{"compound": "MgCu2Zn", "space_group": "Fm-3m", "method": "PBEsol", "atomic volume [Å³/atom]": 13.4}
{"compound": "orthorhombic platinum monogermanide", "system": "+1.5% biaxial strain in (100), no Poisson relaxation", "method": "vdW-DF2", "calculated band gap [eV]": 0.00, "expt.": "unstrained PtGe (B31, Pnma): band gap = 0 eV (a metal, no gap)"}
{"compound": "Ag2LiGaF6", "space_group": "Fm-3m", "method": "HSE06+BSE", "exciton binding energy (lowest direct state) [eV]": 1.664, "real part of the complex refractive index at 589 nm with excitonic effects": 1.686}
{"compound": "orthorhombic Ta5Pd", "space_group": "Cmmm", "method": "r2SCAN", "lowest zone-centre optic mode frequency (negative when imaginary) [1/cm]": 92.89}
{"compound": "omega-titanium", "system": "-1.2% uniaxial deformation along [1-100]", "method": "spline MEAM (force field)", "lowest zone-centre optic mode frequency (negative when imaginary) [1/cm]": 136.5}
{"compound": "Cu2ZnSiS4", "space_group": "Pmn21", "system": "-0.75% biaxial strain in the (001) plane", "method": "r²SCAN+rVV10", "calculated minimum direct band gap [eV]": 1.838, "expt.": "unstrained Cu2ZnSiS4 (wurtz-stannite, Pmn21): smallest direct gap = 3.32 eV (300 K)"}
{"compound": "orthorhombic CsRb3Pt2H4", "space_group": "Amm2", "method": "r²SCAN+SOC", "formation enthalpy [eV atom⁻¹]": -0.34}
{"compound": "rhombohedral Ge2SeTe", "space_group": "R3m", "system": "+3% uniaxial deformation along [1-100]", "method": "HSE06", "calculated band gap [eV]": 0.51}
{"compound": "orthorhombic NbMo2", "space_group": "Fmmm", "method": "r2SCAN", "remark": "without LO-TO splitting", "highest-frequency Γ mode without LO–TO splitting [1/cm]": 237}
{"compound": "Mg2Hg3S4Se", "space_group": "R3m", "method": "HSE06", "formation enthalpy [eV atom⁻¹]": -0.76}
{"compound": "CaPdGa2Si", "space_group": "Imm2", "method": "rSCAN", "average DOS within approximately ±0.2 eV of the Fermi level [states/eV per atom]": 0.284}
{"compound": "rhombohedral ZnAl4P4S", "space_group": "R3m", "method": "vdW-DF-C09", "hole conductivity effective mass (directional harmonic mean) [m_0]": 0.444}
{"compound": "K2YBiS4", "space_group": "P2/m", "system": "+2.25% uniaxial strain along [100], other dimensions held", "method": "GW (G0W0 from r²SCAN)", "calculated minimum direct band gap [eV]": 3.405}
{"compound": "rhombohedral yttrium(III) selenide", "space_group": "R-3c", "method": "PBEsol", "formation enthalpy [eV atom⁻¹]": -1.86}
{"compound": "trigonal Hf2Ti3VN6", "space_group": "P-3m1", "method": "PET-MAD-S 1.6 (machine-learned potential)", "formation enthalpy [eV atom⁻¹]": -1.82}
{"compound": "AlSb", "space_group": "F-43m", "system": "+2% uniaxial strain along [110], other dimensions held", "method": "PBEsol+D3(BJ)", "strain energy [meV/atom]": 3.660, "applied uniaxial stress (σ > 0 for tension) [GPa]": 1.981}